Calculated properties

YAl₃O₆, (100) thin film, slab thickness of about 10 Å, indexed in the ordered cell, Al atoms nearest the surface replaced with Sc
functional: r2SCAN
ionization energy: 2.62 eV

AuGa₅Te₈ in P4̄2m, #111, neutral point defect Liᵢ, 28-atom supercell, referenced to the pure elements
functional: LDA
remark: doubtful: it includes the strain energy of another functional's geometry
formation enthalpy: -0.91 eV

Sc₃Cu₂Zn in P3̄m1, #164, neutral point defect V_Zn, 36-atom simulation cell
functional: vdW-DF2
DOS near EF (about ±0.4 eV): 0.980 states/eV per atom

ordered Sn₀.₁Ge₀.₃Si₀.₆ in Imm2, #44, neutral point defect V_Si (site 6 of 6), 30-atom supercell, referenced to the pure elements
functional: HSE06
remark: doubtful: it includes the strain energy of another functional's geometry
formation enthalpy: 1.44 eV

Cs₂KInBr₄ in I4/mmm, #139
functional: HSE06
c44: 3.59 GPa
Voigt-Reuss-Hill Poisson ratio ν_VRH: 0.299
longitudinal wave velocity of the polycrystalline aggregate: 2.432 km s⁻¹
polycrystalline transverse sound velocity: 1.303 km s⁻¹
θD from the mean sound velocity: 122.7 K

In3Ga2AlAs6 in Pmm2, neutral Al-on-Ga antisite, 24-atom cell, from the pure elements
functional: LDA
remark: doubtful: it includes the strain energy of another functional's geometry
formation enthalpy: -0.34 eV

Nb5Fe in C2/m
functional: PET-OMat-S (machine-learned potential)
formation energy: 0.02 eV atom⁻¹

YMoN3 in P21/m, (110) surface, 11.9 Å film
functional: r²SCAN+rVV10
electron affinity (EA): 4.02 eV

WRuGe₂ in Fm3̄m, #225, neutral point defect V_Ru, 32-atom supercell, referenced to the pure elements
functional: HSE06
remark: doubtful: it includes the strain energy of another functional's geometry
formation enthalpy: 1.20 eV

PdAg₃ (100) in Pmmn, #59, film thickness 9.3 Å
functional: TASK
computed band gap: 0.00 eV

Mg₄Zr₅ (100) in I4/mmm, #139, film thickness 4.7 Å
functional: HSE12s
computed band gap: 0.00 eV

Y₃Co₃In in Cmcm, #63
functional: PBEsol
DOS near EF (about ±0.4 eV): 0.938 states/eV per atom
spin polarization near EF: -7.71 %
maximum local spin moment: 0.481 Bohr magnetons

ScGa2Al3N6 in P3m1, neutral Ga-on-Al antisite (site 1 of 3), 36-atom cell, from the pure elements
functional: SevenNet-l3i5 (machine-learned potential)
formation enthalpy: 1.86 eV

CsRbPtC₂ (112̄0) in P3m1, #156, film thickness 11.0 Å
functional: HSE06
electron affinity (EA): 0.99 eV

LaRh₆Ge₄ in P6̄m2, #187, point defect Si_Ge (9-fold site), 12.5% Si-doped
functional: optB88-vdW
DOS near EF (about ±0.4 eV): 0.410 states/eV per atom

Pt2PdCu3 in P4/mmm
functional: PBEsol
DOS near EF (about ±0.4 eV): 1.052 states/eV per atom